{"formula": "ordered PbZr₀.₅Ti₀.₅O₃", "sg": "Pmm2, orthorhombic", "xc": "revPBE", "remark": "doubtful: it includes the strain energy of another functional's geometry", "formation energy from the elements [eV/atom]": -2.23}
{"formula": "VTe₄", "sg": "C2/c, monoclinic", "xc": "r²SCAN+D3(BJ)", "formation energy from the elements [eV/atom]": -0.15}
{"formula": "TlGaPAs", "sg": "R3m, rhombohedral", "xc": "DFT (PBE)", "formation energy from the elements [eV/atom]": -0.03}
{"formula": "Hg₃S₂Se", "sg": "P3m1, trigonal", "xc": "DFT (PBEsol)", "remark": "doubtful: it includes the strain energy of another functional's geometry", "formation energy from the elements [eV/atom]": -0.16}
{"formula": "Cu₃Co₂Ni₃", "sg": "P-4m2, tetragonal", "xc": "DFT (PBEsol)", "formation energy from the elements [eV/atom]": 0.09}
{"formula": "ordered PtGe₀.₅Si₀.₅", "sg": "P2₁/m, monoclinic", "xc": "DFT (PBEsol)", "formation energy from the elements [eV/atom]": -0.62}
{"formula": "ordered HfS₀.₅Se₁.₅", "sg": "P3m1, trigonal", "xc": "MACE-MPA-0+D3(BJ) (machine-learned potential)", "formation energy from the elements [eV/atom]": -1.46}
{"formula": "MoCSi", "sg": "I4mm", "xc": "LAK", "remark": "doubtful: it includes the strain energy of another functional's geometry", "formation energy from the elements [eV/atom]": 0.59}
{"formula": "ordered Zr₀.₂₅Ti₀.₇₅Si", "sg": "Pmmm, orthorhombic", "xc": "PET-MAD-S 1.6 (machine-learned potential)", "formation energy from the elements [eV/atom]": -0.52}
{"formula": "Ni3Cu3Sn2", "sg": "Pm", "xc": "LAK", "remark": "doubtful: it includes the strain energy of another functional's geometry", "formation energy from the elements [eV/atom]": 0.03}
{"formula": "ordered MoS₁.₅Se₀.₅", "case": "2D sheet", "xc": "r²SCAN+rVV10", "remark": "doubtful: it includes the strain energy of another functional's geometry", "formation energy from the elements [eV/atom]": -0.91}
{"formula": "NaBe₂Ge₂", "sg": "P4/nmm, tetragonal", "xc": "PET-OMAD-S (machine-learned potential)", "formation energy from the elements [eV/atom]": 0.03}